rhombohedral In5P3AsSb (R3m, no. 160) / PET-MAD-S 1.6 (machine-learned potential) / C44: 23.30 GPa